DFT results

Q: What does PBEsol give for the (100) facet of orthorhombic SiC (#40) (7.2 Å thin film)?
A: The work function is 4.6 eV.
As measured, SiC (phase not stated) has a work function of 3.5 eV (effective Richardson value, thermionic emission).

Task: estimate the PBEsol result for the (10-10) facet of trigonal RhCo2 (#164) (9.0 Å thin film).
Answer: work function 4.4 eV

Task: estimate the PW91 result for the (100) facet of monoclinic ordered Sc0.6Ga0.4N (#12) (4.5 Å thin film).
Answer: work function 3.4 eV

Task: estimate the vdW-DF result for the (001) surface of rock-salt ZrN (Fm-3m) (6.9 Å film).
Answer: work function 2.2 eV
Measurements on ZrN (Fm-3m) find a work function of 3.9 eV.

Task: estimate the LDA result for the (100) surface of CoNiB2 (P21/m) (11.1 Å film).
Answer: work function 5.4 eV

Q: What does PBE give for the (001) surface of Co (Fd-3m) (7.6 Å film)?
A: The work function is 4.4 eV.
In the lab, Co (P63/mmc) shows a work function of 4.97 eV (measured in UHV).

Task: estimate the PBE result for the (010) facet of MnP-type CrAs (3.6 Å thin film).
Answer: work function 5.1 eV

Q: What does PBE give for the (010) facet of orthorhombic TiNiGe (#62) (7.5 Å thin film)?
A: The work function is 4.4 eV.

Q: What does PBE give for Fe substituting for Ta in a sheet of TaS2 (1 in 12) (remark: doubtful)?
A: The work function is 5.2 eV.

Task: estimate the PBE result for the (10-11) surface of AlCu (R-3m) (7.2 Å film).
Answer: work function 4.3 eV

Q: What does LDA give for the (100) facet of monoclinic Co3Al8 (#12) (8.1 Å thin film)?
A: The work function is 4.1 eV.

Task: estimate the PBE result for the (10-10) facet of rhombohedral MgAl (#166) (6.1 Å thin film).
Answer: work function 3.9 eV